Fd-3m LaPt2(111) on Pmc21 InGaN2(010) [wurtzite (10-10)] / r2SCAN+rVV10 / minimum atom–atom distance between film and substrate: 2.12 Å / interface dipole Δ: -1.12 eV
NbSi2(10-10) on CdTe(110) / r2SCAN+rVV10 / minimum atom–atom distance between film and substrate: 2.69 Å / interface dipole Δ: -0.90 eV
Zr3Si(100) on Sr2ZnN2(001) / r2SCAN+rVV10 / minimum atom–atom distance between film and substrate: 2.05 Å / interface dipole Δ: 2.59 eV
TaNi3(010) on hexagonal CdS(10-10) / r2SCAN+rVV10 / minimum atom–atom distance between film and substrate: 2.18 Å / interface dipole Δ: 0.06 eV
Pnnm Ti2Se(100) on Fm-3m KI(100) / r2SCAN+rVV10 / minimum atom–atom distance between film and substrate: 2.86 Å / interface dipole Δ: 2.01 eV
TiN(100) on HfSiO4(110) / r2SCAN+rVV10 / minimum atom–atom distance between film and substrate: 2.15 Å / interface dipole Δ: -1.07 eV
Fd-3m TiW(100) [bcc (100)] on P63mc CdSe(10-10) / r2SCAN+rVV10 / minimum atom–atom distance between film and substrate: 2.53 Å / interface dipole Δ: -1.00 eV
CoGe(001) on Sr3Ti2O7(001) / r2SCAN+rVV10 / minimum atom–atom distance between film and substrate: 1.84 Å / interface dipole Δ: 2.52 eV